| Compound | Method | Remark | Result |
|---|---|---|---|
| PdGe/AlN (10-10) | r2SCAN with HSE06 band edges | this method failed its lab check | electron barrier height 3.05 eV; hole barrier height 2.56 eV |
| WGe2 on AlGaN2(10-10) | r2SCAN with HSE06 band edges | this method failed its lab check | electron barrier height 1.56 eV; hole barrier height 2.62 eV |
| TiAl/CdS (0001) | r2SCAN with HSE06 band edges | this method failed a lab check: a barrier's change between two contacts on one III–V crystal; this method failed a lab check: a barrier's change between two nitrides or other such compounds on Si or Ge | electron barrier height -0.34 eV; hole barrier height 2.50 eV |
| P6/mmm YSi2(10-11) on Pbca HfO2(010) | r2SCAN+rVV10 with HSE06 band edges | this method failed a lab check: a barrier's change between two metals on one substrate | electron barrier height 1.39 eV; hole barrier height 4.62 eV |
| Fm-3m Pd(110) on Fm-3m CrN(100) | r2SCAN+rVV10 with HSE06 band edges | this method failed a lab check: a barrier's change between two metals on one substrate | electron barrier height 0.44 eV; hole barrier height 1.18 eV |
| amorphous Hf0.9P0.1O2.05 on SiGe3 | r2SCAN with hybrid band edges | a learned potential made the glass; this method failed its lab check | conduction band discontinuity (insulator minus the semiconductor) 2.547 eV; valence band discontinuity (barrier for holes from the semiconductor into the insulator) 3.034 eV |
| OsO2/GaN (000-1) | r2SCAN with HSE06 band edges | this method failed its lab check | electron barrier height 0.93 eV; hole barrier height 2.22 eV |
| La2Ni3 on β-Ga2O3(001) | r2SCAN with HSE06 band edges | this method failed its lab check | electron barrier height -0.02 eV; hole barrier height 4.21 eV |